formula	space group	theory	vibrational Helmholtz energy A$_{vib}$ at 50 K [meV per atom]	vibrational Helmholtz energy A$_{vib}$ at 100 K [meV per atom]	vibrational Helmholtz energy A$_{vib}$ at 200 K [meV per atom]	vibrational Helmholtz energy A$_{vib}$ at 298 K [meV per atom]	vibrational Helmholtz energy A$_{vib}$ at 600 K [meV per atom]	vibrational Helmholtz energy A$_{vib}$ at 1000 K [meV per atom]
ZnSnO$_{2}$	#12	r2SCAN	50	47	32	8	-103	-307